crystal; symmetry; case; method; remark; result
rhenium germanide Re3Ge7; #63; r2SCAN-relaxed structure, a < b < c; r2SCAN with spin–orbit coupling + Boltzmann transport with a constant mean free path; not checked against measurements; "transverse orbital magnetoresistance Δρ/ρ (averaged over three axes, with field times mean free path at 100 T nm) 3.2 %; transverse orbital magnetoresistance Δρ/ρ (averaged over three axes, with field times mean free path at 1000 T nm) 170 %; longitudinal orbital magnetoresistance Δρ/ρ (averaged over three axes, with field times mean free path at 100 T nm) 0.14 %; longitudinal orbital magnetoresistance Δρ/ρ (averaged over three axes, with field times mean free path at 1000 T nm) 2.5 %"
α-cristobalite SiO2(101) slab bearing 4.9 NH2 per square nanometer of surface; -; band of the rock of NH2 bonded to Si (4 modes per cell) at the reacting site after the step N-H* + HfCl4 → N-HfCl3* + HCl, A_cell = 1.6 nm²; r2SCAN+rVV10; "such values missed their lab check in r2SCAN+rVV10; one of several forms of this termination; the product may have lower forms; less sure, as it couples to atoms that were held"; "harmonic wavenumber (intensity-weighted mean) 865 cm-1; harmonic wavenumber with D in place of H 653 cm-1"
aluminium nitride (AlN); -; silicon-vacancy pair (Si_Al–V_N), lowest-energy structure taken separately for each charge; DFT-r2SCAN; not checked against measurements; "transition level above valence band (0/-1) 4.11 eV; pressure coefficient of the transition level's height above the valence band (0/-1) 7 meV/GPa; pressure coefficient of the transition level's depth below the conduction band (0/-1) 35 meV/GPa"
a-HfO2 with a surface OH coverage of 6.7 per nm²; -; "(cyclopentadienyl)trimethoxohafnium adsorbed on a full inhibitor layer of bis(dimethylamino)dimethylsilane (bound by SiMe2(NMe2)2 + H* → SiC4H12N* + C2H7N; 1.7 per nm²), slab cell with a surface area of 1.19 nm²"; HSE06-D3(BJ)//r2SCAN+rVV10; "not checked against measurements; one patch of a glass that a learned potential made"; molecular adsorption energy (negative if bound) -0.95 eV
anion dissociation (ZrCl3(O2CH)⁻ → ZrCl2(O2CH) + Cl⁻, gas phase); -; -; ωB97M-V//ωB97X-D3(BJ); not checked against measurements; dissociation energy at 0 K 2.60 eV
C49 titanium disilicide; -; (001) single crystal, in-plane transport perpendicular to [100], fully diffuse surface scattering (p = 0); r2SCAN + a Boltzmann size-effect model; "not checked against measurements; its bulk resistivity comes from a calculation that missed its lab check"; "square-wire resistivity at 295 K (5 nm wide) 136 μΩ cm; square-wire resistivity at 295 K (10 nm wide) 86.5 μΩ cm; square-wire resistivity at 295 K (20 nm wide) 61.2 μΩ cm"
atomic Br adsorbed on fluorinated α-Al2O3(0001), with 15.3 bridging F per nm²; -; coverage 0.73 per nm²; RPBE-D3//r2SCAN+rVV10; not checked against measurements; "adsorption energy (negative if bound) -0.15 eV; adsorption energy (against half a free Br2 molecule) 0.97 eV"
amorphous InZnO_x (In/Zn = 1/1); -; O atom (bonded to 3 In and 1 Zn at 2.01 to 2.27 Å), quenched sample no. 1, free of defects; r2SCAN with semicore states; "such values missed their lab check; a learned potential made the glass"; quadrupole coupling C_Q of ¹⁷O 0.94 MHz